compound  space group  method  remark  formation energy per atom [eV atom⁻¹]
Ti4CoCu3  P4mm  vdW-DF-cx  doubtful: it includes the strain energy of another functional's geometry  -0.1